Computed values

## nickel (Fm-3m), S at a vacancy trap site, ferromagnetic phase, vacancy content at equilibrium, exposed to 1 bar of H₂S and 1 bar of H₂, barring compound precipitation
PBEsol on rescaled RPBE geometries results
remark: not checked against measurements
log10 of the solubility in S atoms per host atom (100 °C): -3.8
log10 of the solubility in S atoms per host atom (400 °C): -2.4